DFT results

La interstitial in a-Ta2N (relaxed from the largest voids, mean over sites) was studied in r2SCAN meta-GGA (remark: this method missed its lab check; a learned potential made the glass; other atoms move most in some hops; an estimate, as the glass settled further at some sites; single hops understate the barrier to diffusion), where its solution energy at the easiest hop's saddle (against bulk La) equals 3.53 eV.
an extra Ni atom in amorphous Ni50Ta50 (relaxed from the largest voids, mean over sites) was studied in RPBE on r2SCAN geometries (remark: not checked against measurements; a learned potential made the glass; other atoms move most in some hops), where its solution energy at the easiest hop's saddle (against bulk Ni) equals 1.21 eV.
Within PBEsol on r2SCAN geometries, an extra Re atom in amorphous TaC (relaxed from the largest voids, mean over sites) (remark: the same calculation in r2SCAN missed its lab check; a learned potential made the glass; the glass settled further at some sites; an estimate, as the glass settled further at some sites; other atoms move most in some hops; single hops understate the barrier to diffusion) is found to have a solution energy at the easiest hop's saddle (against bulk Re) of 1.24 eV.
Within RPBE on r2SCAN geometries, an extra Bi atom in amorphous Ta4N5 (relaxed from the largest voids, mean over sites) (remark: the same calculation in r2SCAN missed its lab check; a learned potential made the glass; an estimate, as the glass settled further at some sites; single hops understate the barrier to diffusion) is found to have a solution energy at the easiest hop's saddle (against bulk Bi) of 5.37 eV.
Ga interstitial in a-TaN (relaxed from the largest voids, mean over sites) was studied in PBEsol on r2SCAN geometries (remark: the same calculation in r2SCAN missed its lab check; a learned potential made the glass; the glass settled further at some sites; an estimate, as the glass settled further at some sites; single hops understate the barrier to diffusion), where its solution energy at the easiest hop's saddle (against bulk Ga) equals 2.72 eV.
Within RPBE on r2SCAN geometries, Sb interstitial in a-Ta40W35Si25 (relaxed from the largest voids, mean over sites) (remark: the same calculation in r2SCAN missed its lab check; a learned potential made the glass; an estimate, as the glass settled further at some sites; single hops understate the barrier to diffusion) is found to have a solution energy at the easiest hop's saddle (against bulk Sb) of 3.60 eV.
Within PBEsol on r2SCAN geometries, Al interstitial in a-MoN (relaxed from the largest voids, mean over sites) (remark: the same calculation in r2SCAN missed its lab check; a learned potential made the glass; other atoms move most in some hops; single hops understate the barrier to diffusion) is found to have a solution energy at the easiest hop's saddle (against bulk Al) of 0.43 eV.
Within r2SCAN meta-GGA, an extra Zr atom in amorphous W2N (relaxed from the largest voids, mean over sites) (remark: this method missed its lab check; a learned potential made the glass; an estimate, as the glass settled further at some sites; single hops understate the barrier to diffusion) is found to have a solution energy at the easiest hop's saddle (against bulk Zr) of 0.81 eV.
an extra Rh atom in amorphous Ta2N (relaxed from the largest voids, mean over sites) was studied in RPBE on r2SCAN geometries (remark: the same calculation in r2SCAN missed its lab check; a learned potential made the glass; other atoms move most in some hops; an estimate, as the glass settled further at some sites; single hops understate the barrier to diffusion), where its solution energy at the easiest hop's saddle (against bulk Rh) equals 1.05 eV.
Zr interstitial in a-Ru72B28 (relaxed from the largest voids, mean over sites) was studied in r2SCAN meta-GGA (remark: not checked against measurements; a learned potential made the glass; some hops don't start from their lowest state; other atoms move most in some hops), where its solution energy at the easiest hop's saddle (against bulk Zr) equals 1.11 eV.
Within r2SCAN meta-GGA, Zn interstitial in a-TaN (relaxed from the largest voids, mean over sites) (remark: this method missed its lab check; a learned potential made the glass; the glass settled further at some sites; an estimate, as the glass settled further at some sites; single hops understate the barrier to diffusion) is found to have a solution energy at the easiest hop's saddle (against bulk Zn) of 2.75 eV.
Ta interstitial in a-Ta36Si14N50 (relaxed from the largest voids, mean over sites) was studied in RPBE on r2SCAN geometries (remark: the same calculation in r2SCAN missed its lab check; a learned potential made the glass; an estimate, as the glass settled further at some sites; the glass settled further at some sites; other atoms move most in some hops; single hops understate the barrier to diffusion), where its solution energy at the easiest hop's saddle (against bulk Ta) equals 1.95 eV.
an extra Zr atom in amorphous TiB2 (relaxed from the largest voids, mean over sites) was studied in RPBE on r2SCAN geometries (remark: the same calculation in r2SCAN missed its lab check; a learned potential made the glass; an estimate, as the glass settled further at some sites; single hops understate the barrier to diffusion), where its solution energy at the easiest hop's saddle (against bulk Zr) equals 2.50 eV.